DFT results

With ωB97M-V//PBE0-D3(BJ), we obtain for the gas-phase reaction Zr(vinyl)(NMe2)3 → ZrH(NMe2)3 + C2H2 (remark: not checked against measurements) a single-step barrier height in enthalpy at 298 K of 185.2 kJ mol⁻¹, an activation Gibbs energy ΔG‡ at 298 K and 1 bar for a single step of 188 kJ mol⁻¹, an activation Gibbs energy ΔG‡ at 500 K and 1 bar for a single step of 188 kJ mol⁻¹ and an activation Gibbs energy ΔG‡ at 700 K and 1 bar for a single step of 188 kJ mol⁻¹.

With ωB97M-V//PBE0-D3(BJ), we obtain for the gas-phase reaction SnMe3(OiPr) → SnMe3(OH) + propene (remark: not checked against measurements) a single-step barrier height in enthalpy at 298 K of 255.0 kJ mol⁻¹, an activation Gibbs energy ΔG‡ at 298 K and 1 bar for a single step of 252 kJ mol⁻¹, an activation Gibbs energy ΔG‡ at 500 K and 1 bar for a single step of 251 kJ mol⁻¹ and an activation Gibbs energy ΔG‡ at 700 K and 1 bar for a single step of 249 kJ mol⁻¹.

With ωB97M-V//PBE0-D3(BJ), we obtain for the gas-phase reaction BCl2(StBu) → BCl2(SH) + Me2C=CH2 (remark: not checked against measurements) a single-step barrier height in enthalpy at 298 K of 213.6 kJ mol⁻¹, an activation Gibbs energy ΔG‡ at 298 K and 1 bar for a single step of 206 kJ mol⁻¹, an activation Gibbs energy ΔG‡ at 500 K and 1 bar for a single step of 202 kJ mol⁻¹ and an activation Gibbs energy ΔG‡ at 700 K and 1 bar for a single step of 199 kJ mol⁻¹.

Calculations on the gas-phase reaction AsH3 + HF → AsH2F + H2 with ωB97M-V//PBE0-D3(BJ) (remark: not checked against measurements; the barrier from the reactants' complex may be much higher) yield a Δ‡H (one step, 298 K, from separated reactants) of 221.6 kJ mol⁻¹, a ΔG‡ (298 K, 1 bar), one step, relative to separated reactants of 256 kJ mol⁻¹, a ΔG‡ (500 K, 1 bar), one step, relative to separated reactants of 280 kJ mol⁻¹ and a ΔG‡ (700 K, 1 bar), one step, relative to separated reactants of 304 kJ mol⁻¹.

With PW6B95-D3(BJ)//ωB97X-D3(BJ), we obtain for the gas-phase silylation Rh(EtCp)(CO)2 + SiH4 → Rh(SiH3)(CO)2 + EtCpH (EtCpH: 1-ethylcyclopentadiene) (remark: not checked against measurements; part of the path wasn't followed, so the barrier may be higher) a Δ‡H at 298 K (singlet PES, referenced to separated reactants) of 135.8 kJ mol⁻¹.

Calculations on the gas-phase reaction Sn(OiPr)4 + H2S → Sn(OiPr)3(SH) + iPrOH with ωB97M-V//PBE0-D3(BJ) (remark: not checked against measurements; the barrier from the reactants' complex may be much higher) yield a Δ‡H (one step, 298 K, from separated reactants) of 9.2 kJ mol⁻¹, a ΔG‡ (298 K, 1 bar), one step, relative to separated reactants of 51 kJ mol⁻¹, a ΔG‡ (500 K, 1 bar), one step, relative to separated reactants of 80 kJ mol⁻¹ and a ΔG‡ (700 K, 1 bar), one step, relative to separated reactants of 109 kJ mol⁻¹.

Calculations on the gas-phase reaction CH2CHCHCCH2 → CH2CCHCCH + H2 with ωB97M(2)//PBE0-D3(BJ) (remark: the same calculation in ωB97M-V missed its lab check on main-group barriers) yield an activation enthalpy of an individual reaction step at 298 K of 356.3 kJ mol⁻¹.

With r2SCAN-D4//ωB97X-D3(BJ), we obtain for the gas-phase reaction HfCpCl3 + Si(NH2)4 → Hf(NHSi(NH2)3)Cl3 + CpH (second reactant: a molecular model of an amino group; surface modeled: silicon nitride) (remark: not checked against measurements; another of the model's groups binds in the highest saddle, which may lie too low) a Δ‡H at 298 K (singlet PES, referenced to separated reactants) of 36.3 kJ mol⁻¹.

Calculations on the gas-phase reaction CoCl2 + SiH4 → CoHCl + SiH3Cl with CCSD(T)//PBE0-D3(BJ) (remark: not checked against measurements; oxidative addition wasn't searched) yield a Δ‡H (one step, 298 K, from separated reactants) of 76.4 kJ mol⁻¹.

With CCSD(T)//PBE0-D3(BJ), we obtain for the gas-phase reaction Al(CH3CH(CH2)CH3)2F → Al(CH3CH(CH2)CH3)(CH3)F + CH3CHCH2 (remark: the same calculation in ωB97M-V missed its lab check on main-group barriers) an activation enthalpy of an individual reaction step at 298 K of 154.9 kJ mol⁻¹.

Calculations on the gas-phase reaction V(NMe2)4 → VH(NMe2)3 + MeN=CH2 with ωB97M(2)//PBE0-D3(BJ) (remark: not checked against measurements) yield a single-step barrier height in enthalpy at 298 K of 197.1 kJ mol⁻¹.

With ωB97M-V//ωB97X-D3(BJ), we obtain for the gas-phase reaction C6H5NH2 + cyclo[CH2SiH2CH2SiH2] → C6H5NHSiH2CH2SiH2CH3 (second reactant: a molecular model of a carbosilane ring of two Si; surface modeled: a low-k organosilicate) (remark: not checked against measurements) a Δ‡H at 298 K (singlet PES, referenced to separated reactants) of 135.4 kJ mol⁻¹.

With ωB97M-V//ωB97X-D3(BJ), we obtain for the gas-phase reaction Al(CH3)3 + cyclo[OSiH2OSiH2OSiH2] → Al(OSiH2OSiH2OSiH2CH3)(CH3)2 (second reactant: a molecular model of a siloxane ring of three Si; surface modeled: silica) (remark: not checked against measurements) a Δ‡H at 298 K (singlet PES, referenced to separated reactants) of 22.6 kJ mol⁻¹.

With ωB97M-V//ωB97X-D3(BJ), we obtain for the gas-phase abstraction Ru(cymene)(tmm) + CH3 → Ru(cyclo[C(C(CH3)2)CHCHC(CH3)CHCH])(tmm) + CH4 (cymene: p-cymene, tmm: trimethylenemethane) (remark: this method missed its lab check on activation energies) a H(TS) − H(separated reactants) at 298 K on the doublet (S = 1/2) surface of 32.2 kJ mol⁻¹.

With r2SCAN-D4//PBE0-D3(BJ), we obtain for the gas-phase reaction WMe6 + H2O → WMe5(OH) + CH4 (remark: not checked against measurements; the barrier from the reactants' complex may be much higher) a Δ‡H (one step, 298 K, from separated reactants) of 27.2 kJ mol⁻¹.

Calculations on the gas-phase abstraction SiBr4 + SiH3 → SiBr3 + SiH3Br with PBE0-D3(BJ)//ωB97X-D3(BJ) (remark: the same calculation in ωB97M-V missed its lab check on activation energies) yield a H(TS) − H(separated reactants) at 298 K on the doublet (S = 1/2) surface of 15.4 kJ mol⁻¹.